Calculated properties

t-Hf$_{0.5}$Zr$_{0.5}$O$_{2}$ (100) slab in vacuum (P42/nmc, 3 cation layers), bare slab with cations ordered in alternating Hf and Zr planes, Miller indices for a 3.6 × 3.6 × 5.2 Å cell by HSE06 on r2SCAN+rVV10 geometries (remark: not checked against measurements; the film left that phase as it relaxed, and what it became depends on the search) => unsigned vacuum potential jump ΔV$_{vac}$ between opposite faces 0.47 eV
substrate-free ZrO$_{2}$ film 6 cation layers thick, cut parallel to the (100) plane of the non-polar Pbcn crystal, reference cell for hkl: 5.0 × 5.6 × 5.2 Å, O → NH substitutions per face: 1 per 29 Å² by LDA on r2SCAN+rVV10 geometries (remark: not checked against measurements; the Pbcn crystal isn't quite a minimum; it may have no barrier to the lower form; sensitive to the arrangement of H; only metastable) => unsigned vacuum potential jump ΔV$_{vac}$ between opposite faces 0.00 eV
free-standing (011) slab of antipolar orthorhombic (Pbca) HfO$_{2}$ with 8 cation layers, 6 adsorbed H$_{2}$O per face per 72 Å² surface unit cell, indices based on a 10.0 × 5.2 × 5.0 Å unit cell by r2SCAN on r2SCAN+rVV10 geometries (remark: not checked against measurements; some molecules are loosely bound and turn easily; sensitive to the arrangement of H) => unsigned vacuum potential jump ΔV$_{vac}$ between opposite faces 0.00 eV
free-standing rutile (P42/mnm) SnO$_{2}$(100) slab with 6 cation layers, 2 by 1 cell, each surface having taken up 3 HF for every 30 Å² by r2SCAN+rVV10 (remark: not checked against measurements; some molecules are loosely bound and turn easily; sensitive to the arrangement of H) => unsigned vacuum potential jump ΔV$_{vac}$ between opposite faces 0.00 eV, shift in bulk-based ionization potential from the bare-slab value (averaged over both surfaces) 0.42 eV
free-standing (111)-cut slab of CaF₂-type CeO$_{2}$ (Fm-3m) containing 5 cation planes, HCl adsorbed on both faces, 3 per 51 Å² on each by r2SCAN on r2SCAN+rVV10 geometries (remark: not checked against measurements; sensitive to the arrangement of H) => unsigned vacuum potential jump ΔV$_{vac}$ between opposite faces 0.00 eV
6-cation-layer free-standing (001) slab of α-PbO$_{2}$-structured GeO$_{2}$ (Pbcn), Miller indices referred to a 4.3 × 5.3 × 4.8 Å cell, 2×1 surface cell, 2 HF adsorbed per 46 Å² cell on each surface by LDA on r2SCAN+rVV10 geometries (remark: not checked against measurements; sensitive to the arrangement of H) => unsigned vacuum potential jump ΔV$_{vac}$ between opposite faces 0.00 eV
isolated slab of 4 cation layers cleaved from bulk brookite TiO$_{2}$ parallel to (210), 7 adsorbed H$_{2}$O per face per 73 Å² surface unit cell, indices based on a 9.2 × 5.4 × 5.1 Å unit cell by r2SCAN+rVV10 (remark: not checked against measurements; some molecules are loosely bound and turn easily; sensitive to the arrangement of H) => unsigned vacuum potential jump ΔV$_{vac}$ between opposite faces 0.02 eV, shift in bulk-based ionization potential from the bare-slab value (averaged over both surfaces) -0.77 eV